When a neutral O vacancy in α-Zn2V2O7 (C2/c) is calculated with r²SCAN, the change of the net moment by a vacancy is 0.00 μB.

We ran r2SCAN+rVV10 on a V_{Se}⁰ center in Ac₃SbSe₃ (C2, No. 5) and found that its change of the net moment by a vacancy is 0.00 μB.

We ran r²SCAN on a neutral Ag vacancy in Ag2S (Cmcm) and found that its change of the net moment by a vacancy is 0.00 μB.

We ran r²SCAN on a V_{O}⁰ center in BaTa₂O₃(AsO₄)₂ (R3̄c, No. 167) and found that its change of the net moment by a vacancy is 0.00 μB.

When a neutral Si vacancy in Be3Al2Si6O18 (P6/mcc) is calculated with r²SCAN, the change of the net moment by a vacancy is 0.00 μB.

When a V_{Cl}⁰ center in KTl₂InCl₄ (I4/mmm, No. 139) is calculated with r2SCAN+rVV10, the change of the net moment by a vacancy is 0.00 μB.

We ran r²SCAN on a neutral Si vacancy in HP1-SiS2 (P21/c) and found that its change of the net moment by a vacancy is 0.00 μB.

We ran r²SCAN on a V_{O}⁰ center in zinc gallate spinel and found that its change of the net moment by a vacancy is 0.00 μB.